DFT (LDA) gives Cd2MgZn3Te6 (space group P1) (remark: doubtful: it includes the strain energy of another functional's geometry) a ΔE_mix vs. Imm2 CdZn₂Te₃ and Imm2 CdMg₂Te₃ of 6.585 meV atom⁻¹.